RPBE + transition-state theory with r2SCAN vibrations gives the WSi2(103) surface Si vacancy (C11b, Si/W-terminated) (non-reconstructed surface) (remark: the same calculation in r2SCAN missed its lab check on pure metals' adatoms; this ideal face wouldn't be stable in equilibrium) a log10 of the defect diffusion coefficient in cm²/s at 300 °C perpendicular to [010] of -13.0.